Task: estimate the r²SCAN ΔSCF result for an In atom (with a share of the trapped electrons; neighbours O at 2.07, 2.21, 2.27 and 2.46 Å; nearest metal Zn at 2.55 Å; 1.76 Å from the defect) at an O vacancy (charge 0; the missing O was bonded to 1 In and 2 Zn; nearest metals Zn at 1.2 Å, In at 1.8 Å, Zn at 2.5 Å, Zn at 3.3 Å and Zn at 3.3 Å) in amorphous In-Ga-Zn oxide (In:Ga:Zn = 2:1:3) (remark: not checked against measurements; a learned potential made the glass).
Answer: ΔBE(In 3d) relative to the In mean in the defect-free film -0.22 eV

Task: estimate the ωB97X-D3(BJ) result for gaseous VCl3(OtBu)⁺ (singlet, cation of: (tert-butoxo)trichlorovanadium).
Answer: Hirshfeld atomic charge of V 0.50 e, Hirshfeld charge q(Cl) per atom 0.05 e and q_Hirshfeld(OtBu) 0.34 e

Q: What does ωB97M-V//ωB97X-D3(BJ) give for the gas-phase reaction SiI(OCH₃)₃ + HI → SiI₂(OCH₃)₂ + CH₃OH (remark: this method missed its lab check on activation energies)?
A: The activation enthalpy at 298 K relative to the separated reactants on the singlet surface is 80.5 kJ/mol.

Q: What does HSE06 on r²SCAN+rVV10 geometries give for the bilayer with SnS₂ below and PtSSe above, AbC AcB stacking, PtSSe layered S-Pt-Se from the bottom (sites lettered from the bottom, anions in capitals, strained to a common lattice) (remark: not checked against measurements)?
A: The valence band edge vs. the vacuum level above the top surface (at 0.31 of the way along Γ→K) is -6.000 eV, the VBM weight on layer 1 from the bottom is 14 %, the VBM weight on layer 2 from the bottom is 86 %, the conduction band edge at M with respect to the vacuum level above the slab is -4.159 eV, the proportion of the conduction-band-edge state localised in layer 1 from the bottom is 96 % and the proportion of the conduction-band-edge state localised in layer 2 from the bottom is 4 %.

Task: estimate the HSE06 + one-dimensional multiphonon theory result for Fe on Y's site in cubic Y2O3 (space group Ia-3) (on the Y site with 6 O neighbours at a mean 2.28 Å, net spin 5 μB at charge 0 and 4 μB at charge -1) (remark: the host also self-traps holes; other routes probably dominate; depends on where the coupling is taken; such values missed their lab check badly, and real capture can be far faster).
Answer: hole trapping cross-section at room temperature, direct multiphonon mechanism, trap charge -1 before capture 2.2e-22 cm², hole trapping cross-section at 150 K, direct multiphonon mechanism, trap charge -1 before capture 2.8e-23 cm², hole trapping cross-section at 450 K, direct multiphonon mechanism, trap charge -1 before capture 3.3e-21 cm², hole capture coefficient Cp at room temperature by direct multiphonon capture, initial charge state -1 1.5e-15 cm³/s and local Arrhenius activation energy of the cross-section for capturing a hole at charge -1, near 300 K 0.14 eV

Task: estimate the ωB97M-V//ωB97X-D3(BJ) result for the gas-phase dissociation CoCp(C2Me2)(CO) → CoCp(CO) + MeC≡CMe (C2Me2: 2-butyne) (remark: not checked against measurements).
Answer: bond dissociation energy D_0 0.72 eV

Q: What does r²SCAN give for P trapped at a vacancy of Ti in cubic titanium(III) nitride (TiN) (space group No. 225) (P next to 3 N) (remark: not checked against measurements; the small cell strains the interstitial, raising its energy)?
A: The binding energy of interstitial phosphorus to the vacancy excluding ZPE (positive for attraction) is 5.09 eV and the interstitial P–vacancy binding energy including zero-point energy (positive = attractive) is 5.11 eV.

Q: What does PBEsol ΔSCF on r²SCAN+rVV10 geometries give for a C atom (in C2H5Al; bonded to 3 H and Al) of the adsorbed product of the step O-AlMe2* + O → O-AlMe(CH2)* + OH (earlier: AlMe3 monomer binds at O-H and loses Me as CH4) on hydroxylated alpha-phase Al₂O₃ (0001) with 15.3 × 10¹⁴ bridging OH groups per cm² (coverage 0.73 per nm²) (remark: not checked against measurements; the product may have lower forms)?
A: The C 1s core-level shift with respect to C bound to 3 H and Al in gaseous TMA is -1.86 eV.